DFT results

PBEsol gives CaTiMoO6 in P312 (-1% [0001] uniaxial strain) an energy relative to the unstrained cell of 0.459 meV/atom and a uniaxial stress, positive in tension of -0.928 GPa.